{"compound": "ZnSnO3 in non-crystalline form", "system": "reaction Zn-O + H2O → Zn-OH + H-O of one molecule with one Zn-O bond, mean over 3 typical bonds", "method": "r2SCAN on r2SCAN+rVV10 geometries", "remark": "the same calculation in r2SCAN+rVV10 missed its lab check on reaction energies; a learned potential made the glass; the search is unsure in glasses with a metal; the search may have missed a lower form; at some sites the energy may include a settling of the glass", "reaction energy ΔE referenced to the isolated molecule and the bare glass, negative if favorable [eV]": 1.21}